{"formula": "Fe1 Ru1 Sb4", "sg": "#10", "xc": "DFT (r2SCAN)", "modulus of rigidity [GPa]": 76.3, "tensile modulus [GPa]": 179, "Poisson's ratio ν": 0.18, "mass per unit volume [g/cc]": 8.44, "incompressibility K [GPa]": 89.6, "A^U": 0.61}
{"formula": "Cr2 Ni1 O6 Ti1", "sg": "#146", "xc": "r2SCAN+U", "modulus of rigidity [GPa]": 106, "tensile modulus [GPa]": 275, "Poisson's ratio ν": 0.29, "mass per unit volume [g/cc]": 5.14, "incompressibility K [GPa]": 220, "A^U": 0.05}
{"formula": "Au1 Li1 Sn1", "sg": "#194", "xc": "DFT (r2SCAN)", "modulus of rigidity [GPa]": 17.5, "tensile modulus [GPa]": 48.5, "Poisson's ratio ν": 0.38, "mass per unit volume [g/cc]": 9.24, "incompressibility K [GPa]": 68.1, "A^U": 2.8}
{"formula": "B4 Mo3 Ti3", "sg": "#38", "xc": "DFT (r2SCAN)", "modulus of rigidity [GPa]": 194, "tensile modulus [GPa]": 463, "Poisson's ratio ν": 0.20, "mass per unit volume [g/cc]": 6.98, "incompressibility K [GPa]": 254, "A^U": 0.04}